Simulation summary

We ran DD-r2SCAN on Hg on Hf's site in monoclinic HfO2 in P21/c (net spin 1 μB at charge -1 and 0 μB at charge -2) and found that its transition level ε(-2/-1) measured from the VBM is 1.81 eV and its transition level ε(-2/-1) measured down from the CBM is 4.77 eV.